Calculated properties

crystal	symmetry	case	method	remark	isotropic ²⁹Si hyperfine coupling a [MHz]	axial ²⁹Si hyperfine coupling b (A∥ = a + 2b) [MHz]
c-Si	-	substitutional Au paired with substitutional S, charge 0, spin 1/2, about Cs symmetry, nucleus: Si with 4 Si at 2.35 to 2.36 Å, 5.86 Å from the atom with the most spin, mean of 2 alike	DD-PBE0 on HSE06 geometries	the isotropic part lacks core polarization	-9.84	-1.97
3C-SiC	-	Au substituting for Si, 3C polytype, charge +1, spin 1, about C1 symmetry, nucleus: Si with 4 C at 1.87 to 1.88 Å, 1.87 Å from the atom with the most spin	r²SCAN on HSE06 geometries	the ground state is unsure; the isotropic part lacks core polarization	10.0	0.21
alpha-quartz SiO₂	-	Ga substituting for Si paired with Ga substituting for Si, charge -1, spin 1/2, about C1 symmetry, nucleus: Si with 4 O at 1.59 to 1.62 Å, 3.99 Å from the atom with the most spin	r²SCAN on HSE06 geometries	the isotropic part lacks core polarization	1.55	-0.27
HfSiO4	I41/amd	La on Hf's site next to P on Si's site, charge -1, spin 1/2, about C1 symmetry, nucleus: Si with 4 O at 1.62 to 1.63 Å, 3.29 Å from the atom with the most spin	PBEsol on HSE06 geometries	this charge is never the stable one; the isotropic part lacks core polarization	1.21	-0.78
Si₂N₂O	Cmc2₁	C substituting for N paired with N on the O site, charge +1, spin 1/2, about C1 symmetry, nucleus: Si with 4 N at 1.69 to 1.87 Å, 1.87 Å from the atom with the most spin	r²SCAN on HSE06 geometries	the isotropic part lacks core polarization	16.2	-0.69